{"formula": "p(2×1)-O/Mo(110) with O at 0.5 ML in 3-fold hollow sites", "case": "one impact of a neutral 25 eV Xe atom, normal incidence at 0 K, aimed 0.1 Å off the highest Mo, the path missing an O 1.1 Å above the top by 1.77 Å and a second O 1.1 Å above the top by 1.78 Å", "xc": "r2SCAN molecular dynamics", "remark": "not checked against measurements; one trajectory, not a mean", "kinetic energy of the reflected Xe [eV]": 1.41, "share of its energy that the reflected Xe keeps [%]": 5.6, "exit angle of the reflected Xe (from the normal) [degrees]": 24, "scattering angle of the reflected Xe (from its incident direction) [degrees]": 156}